Formula & Symmetry & System & Theory & Remark & Result & experiment \\
\hline
MgBeO$_2$ & P3m1, No. 156 & (11-20) face, 10.5 Å film & DFT (PBEsol) & - & surface energy γ 0.62 J/m^2 & - \\
ordered Ga$_{0.8}$Al$_{0.2}$As & R3m, No. 160 & neutral vacancy on the As sublattice (V$_\text{As}$) (site 4 of 5), 40-atom cell, from the pure elements & PBE+D3(BJ) & doubtful: it includes the strain energy of another functional's geometry & formation enthalpy 3.55 eV & - \\
ordered MgCdSn$_{0.5}$Si$_{0.5}$O$_4$ & Imm2, No. 44 & - & DFT (PBEsol) & - & mean Cd–neighbor distance (6 nearest neighbors) 2.265 Å & - \\
Ga$_6$As$_2$PSb$_3$ & P31m, No. 157 & - & DFT (LDA) & - & average DOS within approximately ±0.4 eV of the Fermi level 0.049 states/eV per atom; alloy formation enthalpy from the P3m1 parent compounds Ga$_2$AsSb and Ga$_2$PSb -1.764 meV/atom & - \\
CuPt-ordered Ga2AsSb & R3m & (11-20) surface, 8.3 Å film & DFT (PBE) & - & computed band gap E$_g$ 0.88 eV & bulk GaAs0.5Sb0.5 (alloy, F-43m): band gap 0.81 eV \\
ordered Ga$_{0.5}$Al$_{0.5}$As & P1, No. 1 & neutral vacancy on the Ga sublattice (V$_\text{Ga}$) (site 3 of 3), 36-atom cell & DFT (PBEsol) & - & avg. 1NN radial relaxation around the defect (+ outward, − inward) -0.273 Å; largest displacement magnitude among host-lattice atoms 0.301 Å & - \\
ordered Cd$_{0.4}$Hg$_{0.2}$Zn$_{0.4}$Se$_{0.2}$S$_{0.8}$ & Cm, No. 8 & - & DFT (PBE) & - & directional harmonic mean hole mass ⟨1/m$_h$*⟩⁻¹ 0.226 m_0; alloy formation enthalpy from the Cm parent compounds Cd$_2$HgZn$_2$S$_5$ and Cd$_2$HgZn$_2$Se$_5$ 5.184 meV/atom & - \\
MoSTe & Cm & sheet, 1 layer & MACE-MPA-0+D3(BJ) (machine-learned potential) & - & E$_{form}$ -0.48 eV atom⁻¹ & - \\
SrZrO3 & Pnma & (100) surface, 11.8 Å film & DFT (PBEsol) & - & ionization potential (IP) 5.83 eV & - \\
ordered Zr$_{0.5}$Ti$_{0.5}$N & P4/mmm, No. 123 & neutral vacancy on the Zr sublattice (V$_\text{Zr}$), 32-atom cell, from the pure elements & DFT (PBE) & doubtful: it includes the strain energy of another functional's geometry & formation enthalpy 3.37 eV & - \\
CoCuAl & I4mm, No. 107 & (110) face, 10.0 Å film & WC & doubtful: it includes the strain energy of another functional's geometry & surface energy γ 2.18 J/m^2 & - \\
Ru$_2$CoNi & Pmmm, No. 47 & - & MACE-MPA-0 (machine-learned potential) & - & E$_{form}$ 0.18 eV atom⁻¹ & - \\
ordered W$_{0.75}$Mo$_{0.25}$O$_3$ & P4, No. 75 & neutral vacancy on the W sublattice (V$_\text{W}$) (site 2 of 3), 32-atom cell, from the pure elements & DFT (PBE) & - & formation enthalpy 17.82 eV & - \\
NaSr$_2$O$_6$Cl & Fm-3m, No. 225 & neutral vacancy on the Na sublattice (V$_\text{Na}$), 40-atom cell, from the pure elements & SevenNet-l3i5 (machine-learned potential) & - & formation enthalpy 2.84 eV & - \\
NiCuAl$_2$ & P4/mmm, No. 123 & (110) face, 8.3 Å film & DFT (PBE) & - & vacuum work function 4.70 eV & - \\
Ga$_2$AlP$_3$ & Imm2, No. 44 & - & HSE06@PBE & - & computed smallest valence-to-conduction band gap at the same k-point 2.725 eV & - \\
Pd5PtGe3 & Amm2 & - & vdW-DF-cx & - & average DOS within approximately ±0.2 eV of the Fermi level 0.237 states/eV per atom & - \\
ordered NaTa$_{0.5}$Nb$_{0.5}$O$_3$ & R-3, No. 148 & (11-20) face, 8.2 Å film & DFT (PBEsol) & - & average nearest-neighbour interatomic distance 1.985 Å; distance between the top and bottom atomic planes of the slab 7.571 Å; minimum nearest-neighbour distance 1.780 Å & - \\
ferroelectric LiNbO3 & R3c & - & GLLB-SC & - & computed band gap E$_g$ 6.01 eV & band gap 4.2 eV (trigonal, single crystal) \\
Ge (germanium) & - & (001) face, 10.0 Å film, hydrogen-capped & DFT (PBE) & - & ionization potential (IP) 4.70 eV & - \\
B2 ruthenium monoaluminide & - & substitutional Hg on the Al site (Hg$_\text{Al}$), 1 in 16 & SevenNet-l3i5 (machine-learned potential) & - & energy of substitution 3.23 eV & - \\
B2 CoFe & Pm-3m & (110) surface, 7.9 Å film & DFT (PBEsol) & - & vacuum work function 5.01 eV & - \\
LaZrBr$_2$ & R3m, No. 160 & two-dimensional crystal, 3 layers & PBE+D3(BJ) & doubtful & vacuum work function 4.18 eV & - \\
Si$_6$Ge$_3$CSn$_2$ & P1, No. 1 & substitutional As on the Ge site (As$_\text{Ge}$) (next to 1 Ge, 1 Si and 2 Sn), 1 in 12 & DFT (LDA) & doubtful: it includes the strain energy of another functional's geometry & energy of substitution -0.13 eV & - \\
zinc-blende mercury(II) selenide & F-43m, No. 216 & (110) face, 4.3 Å film & DFT (PBEsol) & - & CBM depth below vacuum 4.20 eV & - \\
CaCO & - & (100)-oriented film, about 9 Å thick, with B for the outermost C & DFT (PBEsol) & - & vacuum work function 2.69 eV & - \\
L10 NiFe & P4/mmm & (101) surface, 6.2 Å film & r2SCAN+rVV10 & doubtful: it includes the strain energy of another functional's geometry & surface energy γ 2.64 J/m^2 & - \\
ZrSnS$_2$Se$_2$ & - & substitutional Cl on the Se site (Cl$_\text{Se}$) in a sheet, 25% Cl & DFT (PBE) & doubtful & average DOS within approximately ±0.4 eV of the Fermi level 0.186 states/eV per atom & - \\
beta-bismuth orthoarsenate & - & (001) face, 8.9 Å film & HSE06@PBE & - & CBM depth below vacuum 4.41 eV & - \\
BN (boron nitride) & P-6m2, No. 187 & substitutional C on the N site (C$_\text{N}$) (site 1 of 2), 7.14% C & rev-vdW-DF2 & - & M$_{tot}$ per cell 0.916 μ_B; maximum site-projected spin moment 0.251 μ_B & - \\
NiAg$_2$Cu$_2$Al$_5$ & Cm, No. 8 & - & MACE-MPA-0 (machine-learned potential) & - & E$_{form}$ -0.20 eV atom⁻¹ & - \\
rhombohedral diindium trioxide & - & (0001) face, 4.9 Å film & SevenNet-0+D3(BJ) (machine-learned potential) & - & surface energy γ 1.31 J/m^2 & - \\